Calculations on Ni4CuIn5 (P4/m) with r2SCAN yield a density ρ of 9.393 g/cc, an average nearest-neighbor distance of 2.686 angstrom, a lattice parameter along the a axis of 7.004 angstrom, a length of lattice vector c of 3.144 angstrom and a d_avg (In site to first-shell neighbours) of 2.876 angstrom.
Calculations on In2GaAlP4 (P-42m) with PBE yield a density ρ of 3.980 g/cc, an average nearest-neighbor distance of 2.443 angstrom, a lattice parameter along the a axis of 5.715 angstrom, a length of lattice vector c of 5.751 angstrom and an avg. NN distance at the P site (4 neighbors) of 2.482 angstrom.
Calculations on Ca3Hf3Pb2C2 (P-4m2) with r2SCAN yield a density ρ of 8.649 g/cc, an average nearest-neighbor distance of 2.510 angstrom, a lattice parameter along the a axis of 4.720 angstrom, a length of lattice vector c of 9.430 angstrom and an avg. NN distance at the Pb site (12 neighbors) of 3.337 angstrom.
Calculations on Fe3Pd2 (I4/mmm) with PBEsol yield a density ρ of 9.912 g/cc, an average nearest-neighbor distance of 2.487 angstrom, a lattice parameter along the a axis of 2.835 angstrom, a length of lattice vector c of 15.86 angstrom and an avg. NN distance at the Pd site (8 neighbors) of 2.685 angstrom.